Calculated properties

Cr on W's site beside an adatom of H in free-standing monolayer 2H-WSe2
functional: HSE06
remark: the same atoms are lower as another defect; not checked against measurements
complex binding energy (energy cost of separating the pair) for neutral pair from neutral constituents: 1.24 eV

P on S's site beside a vacancy of S in the same plane in free-standing monolayer 2H-WS2
functional: r2SCAN+rVV10
remark: not checked against measurements
complex binding energy (energy cost of separating the pair) for neutral pair from neutral constituents: 0.12 eV

(Hf_MoV_Te) pair in suspended monolayer 2H-MoTe2
functional: r2SCAN+rVV10
remark: not checked against measurements
complex binding energy (energy cost of separating the pair) for neutral pair from neutral constituents: 0.28 eV

Ge on Sn's site beside a vacancy of S in free-standing monolayer 1T-SnS2
functional: HSE06
remark: not checked against measurements
complex binding energy (energy cost of separating the pair) for neutral pair from neutral constituents: 0.42 eV

CaSi (space group Cmcm), Si_Ca-V_Ca pair
functional: PBEsol
remark: not checked against measurements
complex binding energy (energy cost of separating the pair) for Ca vacancy and Si on Ca's site: 0.14 eV

Ru (space group P6_3/mmc), Ru divacancy
functional: RPBE
remark: not checked against measurements
complex binding energy (energy cost of separating the pair) for 2 × Ru vacancy: 0.27 eV

Pd2Si (space group P-62m), V_Pd–V_Si complex
functional: PBEsol
remark: not checked against measurements; may depend on the cell's size; the crystal distorts easily, so it may depend on the cell
complex binding energy (energy cost of separating the pair) for Si vacancy and Pd vacancy: 0.06 eV

ZrAl (space group Cmcm), Va_{Zr}
functional: PBEsol
remark: not checked against measurements; its lowest form is Al vacancy plus Al on Zr's site
complex binding energy (energy cost of separating the pair) for Al vacancy and Al on Zr's site: 0.58 eV